1. Co8Al (I4/mmm): r2SCAN ρλ figure of merit along the worst transport axis 13.7 ×10⁻¹⁶ Ω m², spin polarisation of the current 64 %
2. Co₃YGe₂ (P6/mmm): r2SCAN elastic stiffness constant C11 287 GPa, elastic stiffness constant C12 72.8 GPa, elastic stiffness constant C13 108 GPa, elastic stiffness constant C33 357 GPa, elastic stiffness constant C44 107 GPa
3. Na3Ir(NO2)6 (R-3m): r2SCAN electron density-of-states effective mass 16 m₀, Nc at 300 K 1.6e+21 cm^-3, energy separation to the next conduction band 0.00 eV, hole effective mass 2.8 m₀, valence band DOS mass 10 m₀, hole effective density of states (Nv) at 300 K 8.3e+20 cm^-3
4. Ir2CoSi (Cmcm): r2SCAN local magnetic moment on Ir 0.23 μ_B, local magnetic moment on Co 1.99 μ_B